compound  system  theory  remark  result
Sn_Si substitutional impurity at the WSi2(110)∥Si(111) interface  1.95×10¹⁴ atoms/cm²  HSE  the contact is strongly strained; an idealized interface; the same calculation in r2SCAN failed its lab check  impurity energy at the interface relative to the Si interior -0.30 eV; energy of segregation to the interface from within WSi2 -2.42 eV; energy to move the dopant from the silicon interior to the WSi2 interior 2.12 eV
N_Si substitutional defect at the C54 TiSi2(010)/Si(001) interface  1.35×10¹⁴ atoms/cm²  HSE  another sort of site lies lower; a nearly equal site gives another shift; the contact is strongly strained; an idealized interface; the same calculation in r2SCAN failed its lab check  impurity energy at the interface relative to the Si interior -2.48 eV; dopant segregation energy, C54 TiSi2 bulk to interface -2.96 eV; dopant transfer energy from bulk Si to bulk C54-TiSi2 0.48 eV
Au(001)/InP(001) interface with O on the P site  1.43×10¹⁴ atoms/cm²  HSE  an idealized interface; the same calculation in r2SCAN failed its lab check on Si and Ge  energy of segregation to the interface from within InP -0.69 eV; change in electron barrier height upon doping -0.21 eV
Sn in place of Si at the interface of C49-TiSi2(010) on Si(001)  1.69×10¹⁴ per cm²  r²SCAN  the contact is strongly strained; an idealized interface; this method failed its lab check  impurity energy at the interface relative to the Si interior -0.35 eV; dopant segregation energy, C49-TiSi2 bulk to interface -1.55 eV; transfer energy of the impurity from bulk Si to bulk C49-TiSi2 1.20 eV
Be in place of Ga at the interface of NiAl(001) on GaAs(001)  1.56×10¹⁴ per cm²  r²SCAN  the reference site may not be converged; a lone dopant may differ; an idealized interface; this method failed its lab check on Si and Ge  energy of segregation to the interface from within GaAs -0.45 eV
Pd(001)/GaAs(001) interface with Ge on the Ga site  0.78×10¹⁴ atoms/cm²  r²SCAN  the reference site may not be converged; an idealized interface; this method failed its lab check on Si and Ge  energy of segregation to the interface from within GaAs -1.16 eV
B_Si substitutional defect at the Ti3SiC2(0001)//4H-SiC(0001) interface  0.76×10¹⁴ atoms/cm²  r²SCAN  the reference site may not be converged; an idealized interface; this method failed its lab check on Si and Ge  segregation energy from bulk 4H-SiC -0.91 eV; energy of segregation to the interface from within Ti3SiC2 -0.99 eV
As_Si substitutional defect at the C54 TiSi2(311)/Si(111) interface  1.3×10¹⁴ atoms/cm²  HSE  the contact is strongly strained; an idealized interface; the same calculation in r2SCAN failed its lab check  impurity energy at the interface relative to the Si interior -0.89 eV; dopant segregation energy, C54 TiSi2 bulk to interface -0.20 eV; dopant transfer energy from bulk Si to bulk C54-TiSi2 -0.69 eV
carbon replacing germanium or silicon at the interface of Si0.5Ge0.5 grown on (001)-oriented germanium  0.78×10¹⁴ atoms/cm²  r²SCAN  the alloy is an ordered stand-in  impurity energy at the interface relative to the Ge interior -0.17 eV; energy of segregation to the interface from within Si0.5Ge0.5 -0.01 eV; band offset shift (Si0.5Ge0.5 − Ge) 0.00 eV
substitutional Bi on the As site at the AlAs/GaAs(001) interface  0.78×10¹⁴ atoms/cm²  r²SCAN  -  energy of segregation to the interface from within GaAs 0.00 eV; energy of segregation to the interface from within AlAs -0.38 eV; change in band lineup (AlAs minus GaAs) 0.00 eV
Cl as an interstitial at the interface of GeO2 on Ge(111)  1.79×10¹⁴ per cm²  HSE  another sort of site lies lower; a nearly equal site gives another shift; an idealized interface; this method failed its lab check  impurity energy at the interface relative to the Ge interior -1.52 eV
interfacial Cl_i in Si0.75Ge0.25/Si(110)  0.6×10¹⁴ atoms/cm²  r²SCAN  the alloy is an ordered stand-in  impurity energy at the interface relative to the Si interior -0.14 eV; energy of segregation to the interface from within Si0.75Ge0.25 -0.01 eV
Ti_Mo substitutional defect at the interface between MoSi2(110) and Si(001)  1.12×10¹⁴ atoms/cm²  r²SCAN  another sort of site lies lower; an idealized interface; this method failed its lab check  energy of segregation to the interface from within MoSi2 -0.38 eV; change in electron barrier height upon doping -0.04 eV
interstitial H at the NiSi2(110)/Si(110) interface  0.8×10¹⁴ atoms/cm²  r²SCAN  another sort of site lies lower; an idealized interface; this method failed its lab check  impurity energy at the interface relative to the Si interior -1.14 eV; energy of segregation to the interface from within NiSi2 -1.22 eV; change in electron barrier height upon doping -0.02 eV
fluorine interstitial at the interface between AlAs and the GaAs(001) substrate  1.56×10¹⁴ atoms/cm²  r²SCAN  -  energy of segregation to the interface from within GaAs -0.80 eV; energy of segregation to the interface from within AlAs -0.12 eV; impurity transfer energy from bulk GaAs to bulk AlAs -0.68 eV
Al in place of Ge at the interface of NiGe(101) on Ge(111)  1.79×10¹⁴ per cm²  r²SCAN  an idealized interface; this method failed its lab check  impurity energy at the interface relative to the Ge interior -1.02 eV; energy of segregation to the interface from within NiGe -0.26 eV; energy to move the dopant from the germanium interior to the NiGe interior -0.77 eV; change in electron barrier height upon doping 0.03 eV
N in place of As at the interface of AlAs on GaAs(001)  0.78×10¹⁴ per cm²  r²SCAN  -  energy of segregation to the interface from within GaAs -1.25 eV; energy of segregation to the interface from within AlAs -0.02 eV; change in band lineup (AlAs minus GaAs) 0.00 eV
Ga replacing Ge or Si at the interface between Ge and the Si(001) substrate  1.69×10¹⁴ atoms/cm²  HSE  -  impurity energy at the interface relative to the Si interior -0.58 eV; impurity energy at the interface relative to the Ge interior 0.11 eV; solute energy difference (germanium interior minus silicon interior) -0.70 eV
interstitial O at the NiSi(001)/Si(001) interface  0.56×10¹⁴ atoms/cm²  r²SCAN  another sort of site lies lower; the contact is strongly strained; an idealized interface; this method failed its lab check  impurity energy at the interface relative to the Si interior -0.99 eV; energy of segregation to the interface from within NiSi -3.15 eV
Se in place of Si at the interface of C49-TiSi2(131) on Si(111)  1.3×10¹⁴ per cm²  r²SCAN  a nearly equal site gives another shift; the reference site may not be converged; an idealized interface; this method failed its lab check  impurity energy at the interface relative to the Si interior -2.02 eV; dopant segregation energy, C49-TiSi2 bulk to interface -1.76 eV; transfer energy of the impurity from bulk Si to bulk C49-TiSi2 -0.27 eV
HfN(111)/GaN(0001) interface with Mg substituted for Ga  0.71×10¹⁴ atoms/cm²  r²SCAN  another sort of site lies lower; the reference site may not be converged; an idealized interface; this method failed its lab check on Si and Ge  energy of segregation to the interface from within GaN -0.49 eV
C substituting for Ge or Si at the Si/Si0.75Ge0.25(001) interface  0.41×10¹⁴ atoms/cm²  r²SCAN  the alloy is an ordered stand-in  energy of segregation to the interface from within Si0.75Ge0.25 -0.06 eV; impurity energy at the interface relative to the Si interior -0.04 eV; shift in band alignment of silicon with respect to Si0.75Ge0.25 0.00 eV
Sn in place of Ge at the interface of Al(001) on Ge(001)  1.55×10¹⁴ per cm²  r²SCAN  an idealized interface; this method failed its lab check  impurity energy at the interface relative to the Ge interior -0.20 eV; change in electron barrier height upon doping -0.01 eV
S in place of P at the interface of Au(001) on InP(001)  1.43×10¹⁴ per cm²  HSE  the reference site may not be converged; a lone dopant may differ; an idealized interface; the same calculation in r2SCAN failed its lab check on Si and Ge  energy of segregation to the interface from within InP -0.82 eV